| Compound | Symmetry | Case | Theory | Remark | E_surf [J m⁻²] |
|---|---|---|---|---|---|
| YNbO4 | P21 | (100) surface, 5.1 Å film | DFT-PBE | doubtful: it includes the strain energy of another functional's geometry | 0.87 |
| orthorhombic ordered AlP0.6As0.4 | Imm2, no. 44 | (100) surface plane, t_film = 4.0 Å | PET-OMat-S (machine-learned potential) | - | 0.64 |
| orthorhombic CoFe2 | Fmmm, no. 69 | (010) surface plane, t_film = 4.0 Å | DFT-PBEsol | - | 2.69 |
| rhombohedral MoTiC2 | R-3m, no. 166 | (11-20) surface plane, t_film = 6.1 Å | DFT-PBEsol | - | 3.26 |
| ilmenite-type MgGeO3 | R-3 | (0001) surface, 9.2 Å film | PBE+rVV10L | doubtful: it includes the strain energy of another functional's geometry | 1.19 |
| tetragonal AgLiCl2 | P4/mmm, no. 123 | (110) surface plane, t_film = 5.3 Å | MS2 | doubtful: it includes the strain energy of another functional's geometry | 0.10 |
| orthorhombic Zn2MgO3 | Cmc21, no. 36 | (010) surface plane, t_film = 17.0 Å | DFT (r2SCAN) | - | 1.13 |
| orthorhombic Sn2Nb | Fddd, no. 70 | (010) surface plane, t_film = 7.4 Å | DFT-PBE | doubtful: it includes the strain energy of another functional's geometry | 1.12 |
| RbCd4As3 | R-3m | (11-20) surface, 6.7 Å film | DFT (r2SCAN) | doubtful: it includes the strain energy of another functional's geometry | 0.47 |
| FeB-type HfSi | - | (100) surface plane, t_film = 13.7 Å | rVV10 | doubtful: it includes the strain energy of another functional's geometry | 2.63 |
| CdHgTe2 | Pmc21 | (110) surface, 11.9 Å film | r2SCAN+D4 | doubtful: it includes the strain energy of another functional's geometry | 0.25 |
| monoclinic CaBa2B2O6 | C2/m, no. 12 | (100) surface plane, t_film = 8.4 Å | MACE-MPA-0 (machine-learned potential) | - | 0.89 |